Calculated properties

- ZrSeS (P-4m2): SevenNet-l3i5 (machine-learned potential) energy of formation -1.41 eV/atom
- Nb1 Rh2 Ru2 W1 (Imm2): TM (remark: doubtful: it includes the strain energy of another functional's geometry) energy of formation 0.13 eV/atom
- Mg3ZnSn2Si2O12 (P1): r²SCAN energy of formation -2.48 eV/atom
- Nb3TiSi2Sn2 (P-3m1), P-3m1 order with 5% unlike pairs: MACE-MPA-0 (machine-learned potential) energy of formation -0.26 eV/atom
- Pt1 Rh4 (I4/m): HSE energy of formation -0.01 eV/atom
- Hg2Zn2S3Te (Cm): r²SCAN energy of formation -0.49 eV/atom
- F6 Nb1 V1 (Fm-3m): MS0 (remark: not the ground state) energy of formation -2.98 eV/atom
- La1 Na1 O6 Ta2 (Fm-3m): GGA-PBEsol energy of formation -2.85 eV/atom
- Nb3CrN4 (R-3m): SCAN+rVV10 (remark: doubtful: it includes the strain energy of another functional's geometry) energy of formation -1.08 eV/atom
- SrSn3Ti4O12 (Amm2): GGA-PBEsol energy of formation -2.57 eV/atom
- Cd1 Se3 Zn2 (Cmc21): MACE-MPA-0+D3(BJ) (machine-learned potential) energy of formation -0.65 eV/atom
- Hg2Sn2AsSb3 (C2): GGA-PBEsol energy of formation 0.04 eV/atom
- TiSnPtS6 (P3m1): rev-vdW-DF2 energy of formation -0.80 eV/atom
- Sr3RuFe2Se9 (P-3m1): LDA (remark: doubtful: it includes the strain energy of another functional's geometry) energy of formation -0.67 eV/atom
- V5RhIn2 (P-4m2): r²SCAN energy of formation -0.06 eV/atom
- Ag1 La1 Se1 Te1 (R-3m): r²SCAN (remark: doubtful: it includes the strain energy of another functional's geometry) energy of formation -1.38 eV/atom